Computed values

Calculations on the WO2(OH)-NHWO2OH + H3PO4 reaction in water (W–N cleavage, cluster model of an oxidized W nitride surface) (with 3 extra explicit water molecules and 1 M etchant, route where the new group first attaches to the metal) with ωB97M-V/C-PCM//B3LYP-D4 (remark: this method missed its lab check; includes the metal's uptake of water; the metal may hold too few waters; forms with a further bridge, which can be much lower, were left out) yield a ΔG(separated reactants → reactant complex) at 25 °C of -63.3 kJ mol⁻¹, an activation free energy ΔG‡ from the isolated reactants to TS1 at 25 °C (H transfer with formation of the W-O bond) of -48.8 kJ mol⁻¹, a Gibbs free energy at 25 °C of intermediate Int1 (after the metal binds a new ligand other than water, before bond cleavage) referenced to the infinitely separated reactants of -99.3 kJ mol⁻¹, a Gibbs energy of the W–O bond-forming transition state (TS2) at 25 °C measured from the reactants at infinite separation of -69.9 kJ mol⁻¹, a second-intermediate free energy referenced to the free reactants (bond not yet broken, entering group other than water bonded to the metal, 25 °C) of -96.3 kJ mol⁻¹ and a product-complex free energy at 25 °C, referenced to the free reactants of -145.0 kJ mol⁻¹.